[r²SCAN+rVV10] amorphous 67.4SiO2–22.1CaO–10.5La2O3 (mol%) (remark: a learned potential made the glass): mass per unit volume = 3.44 g/cm³